Simulation summary

The etch step (*N)SiF3 + HF(g) + NH3(g) → *NH + NH3(g) + SiF4(g) (HF breaking the last Si-N back bond, with NH3 as the proton's relay; once the site has reacted with 2 HF) on amorphous Si3N4 surface with 4.3 F/nm² and 4.3 NH/nm² (at the Si that starts bonded to F at 1.57, F at 1.58, F at 1.58 and N at 1.67 Å, whose 1.67 Å bond breaks, 1.16 nm² cell) was studied in r2SCAN+rVV10 (remark: this method missed its lab check on barriers; its edge-sharing tetrahedra may be unusually reactive; one patch of a glass that a learned potential made; one site of one small amorphous model; the surface is metastable, as it has a lower form), where its ΔE‡ relative to the adsorbed reactants equals 0.57 eV, its TS energy relative to isolated reactants equals -0.81 eV, its E(TS) − E(adsorbed products) equals 0.33 eV and its overall energy barrier (largest increase from any state to a subsequent one, including desorption) equals 0.93 eV.